First-principles data

r²SCAN run on Al4InGaSe6, 2D sheet finished: energy of mixing from In5GaSe6 and Al5GaSe6 as such sheets = -5.159 meV/atom
MACE-MPA-0+D3(BJ) (machine-learned potential) run on AlIn4GaSe6, sheet (remark: doubtful: the cell and its end members may not have kept one structure) finished: energy of mixing from In5GaSe6 and Al5GaSe6 as such sheets = 2.091 meV/atom